Calculated properties

Formula; Symmetry; Case; Functional; Remark; Result
Ca2MnFeSi2; P-4m2; Co substituting for Fe, 1 in 4; PBEsol; -; "average DOS within approximately ±0.4 eV of the Fermi level 0.705 states/eV per atom; spin polarization near the Fermi level -18.68 %; total magnetic moment per cell 10.37 μB; largest local magnetic moment (spin contribution) 2.063 μB"
ZnAl2; P-3m1, trigonal; Ga-on-Al substitution, -3% biaxial strain in the (0001) plane (cubic {111}), 25% Ga substitution; LDA; -; average DOS within approximately ±0.4 eV of the Fermi level 0.332 states/eV per atom
ordered Sn0.125Si0.375Ge0.5; R3m, rhombohedral; -; r2SCAN; -; average DOS within approximately ±0.4 eV of the Fermi level 0.054 states/eV per atom
Ga2NP; P3m1, trigonal; -; PBEsol; -; average DOS within approximately ±0.4 eV of the Fermi level 0.070 states/eV per atom
MnCoIn2; P4/mmm; -; PBE; -; "average DOS within approximately ±0.4 eV of the Fermi level 0.995 states/eV per atom; spin polarization near the Fermi level -50.88 %; largest local magnetic moment (spin contribution) 3.275 μB"
TiHf3NbC5; Cm, monoclinic; -; PBEsol; -; average DOS within approximately ±0.4 eV of the Fermi level 0.224 states/eV per atom
ordered Ta0.75Nb0.25S2; C2/m, monoclinic; neutral antisite Nb on the Ta sublattice (site 1 of 2), 24-atom host supercell; PBE+D3(BJ); -; average DOS within approximately ±0.4 eV of the Fermi level 0.451 states/eV per atom
Ir2Zn11; I-43m, cubic; -; PBEsol; -; average DOS within approximately ±0.4 eV of the Fermi level 0.320 states/eV per atom
α-ThSi2-type lanthanum disilicide; -; Hf-on-La substitution, 1-in-10 replacement; PBE; -; average DOS within approximately ±0.4 eV of the Fermi level 0.526 states/eV per atom
TiNb2MoN4; P-6m2, hexagonal; -; PBE; -; average DOS within approximately ±0.4 eV of the Fermi level 0.466 states/eV per atom
Ge2SbGaTe5; P3m1, trigonal; In-on-Ge substitution (site 1 of 2), 25% In-doped; LDA; -; average DOS within approximately ±0.4 eV of the Fermi level 0.305 states/eV per atom
Ta3NbS7Se; P3m1, trigonal; -; PBE+D3(BJ); doubtful; average DOS within approximately ±0.4 eV of the Fermi level 0.651 states/eV per atom
Hf6C5N; C2/m; Zr substituting for Hf (next to 5 C and 1 N), 16.7% Zr; r2SCAN+rVV10; -; average DOS within approximately ±0.4 eV of the Fermi level 0.130 states/eV per atom
PdNi; C2/m, monoclinic; -; PBE+rVV10L; -; "average DOS within approximately ±0.4 eV of the Fermi level 1.427 states/eV per atom; spin polarization near the Fermi level -59.22 %; largest local magnetic moment (spin contribution) 0.787 μB"
TaWS4; -; sheet; PBE; -; average DOS within approximately ±0.4 eV of the Fermi level 0.383 states/eV per atom
Mo3VS7Se; Cm, monoclinic; neutral antisite Se on the S sublattice (site 3 of 7), 24-atom host supercell; GFN1-xTB (tight binding); doubtful: it relaxed to a cell whose proportions differ from the given one's by over 8%; average DOS within approximately ±0.4 eV of the Fermi level 0.428 states/eV per atom
In2AuSb3; Cm, monoclinic; Cd-on-In substitution, 1-in-10 replacement; r2SCAN; -; average DOS within approximately ±0.4 eV of the Fermi level 0.465 states/eV per atom
ZrMoSe2Te2; Pm; -; rev-vdW-DF2; -; average DOS within approximately ±0.4 eV of the Fermi level 0.511 states/eV per atom
InGaNAs; R3m; C substituting for N, 25% C; LDA; -; average DOS within approximately ±0.4 eV of the Fermi level 0.239 states/eV per atom
niobium disilicide; P3112, trigonal; Mo-on-Nb substitution, 1-in-9 replacement; optB88-vdW; -; average DOS within approximately ±0.4 eV of the Fermi level 0.314 states/eV per atom
Ta5NbW6; Cm, monoclinic; -; LDA; -; "average DOS within approximately ±0.4 eV of the Fermi level 0.632 states/eV per atom; ΔH_mix relative to NbW (Amm2) and TaW (Amm2) -4.262 meV per atom"
LaRu4P12; Im-3, cubic; Ir-on-Ru substitution, 1-in-8 replacement; r2SCAN; -; average DOS within approximately ±0.4 eV of the Fermi level 0.176 states/eV per atom
CuAu7; Fm-3m; -; LDA; -; average DOS within approximately ±0.4 eV of the Fermi level 0.302 states/eV per atom
Heusler LiPd2Ge; -; neutral Ge vacancy defect, 32-atom host supercell; r2SCAN; -; average DOS within approximately ±0.4 eV of the Fermi level 0.438 states/eV per atom
HfZr3Sn4Te16; -; 2D sheet; LDA; -; "average DOS within approximately ±0.4 eV of the Fermi level 0.422 states/eV per atom; mixing enthalpy ΔH_mix with respect to ZrSnTe4 and HfSnTe4 in the same 2D structure -0.071 meV per atom"
HfWO4; Pc, monoclinic; -; PBE; -; average DOS within approximately ±0.4 eV of the Fermi level 0.363 states/eV per atom
Nb3AsP2; Cm, monoclinic; C-on-As substitution (site 1 of 2), 16.7% C-doped; PBEsol; -; average DOS within approximately ±0.4 eV of the Fermi level 0.296 states/eV per atom
AuAg3In2; Pm, monoclinic; -; r2SCAN; -; average DOS within approximately ±0.4 eV of the Fermi level 0.283 states/eV per atom
tetragonal molybdenum dioxide; -; neutral Mo vacancy defect, 24-atom host supercell; LAK; -; "average DOS within approximately ±0.4 eV of the Fermi level 0.230 states/eV per atom; spin polarization near the Fermi level 96.70 %; total magnetic moment per cell 10 μB; largest local magnetic moment (spin contribution) 1.864 μB"
B20 PtAl; -; Ga-on-Al substitution, 12.5% Ga-doped; PBE; -; average DOS within approximately ±0.4 eV of the Fermi level 0.185 states/eV per atom
ordered Hf0.5Ti0.5Si2; Amm2, orthorhombic; neutral antisite Ti on the Si sublattice (site 4 of 4), 30-atom host supercell; PBEsol; -; average DOS within approximately ±0.4 eV of the Fermi level 0.380 states/eV per atom
TaMoS4; P-6m2, hexagonal; Re-on-Ta substitution, 1-in-4 replacement; PBE+D3(BJ); -; average DOS within approximately ±0.4 eV of the Fermi level 0.177 states/eV per atom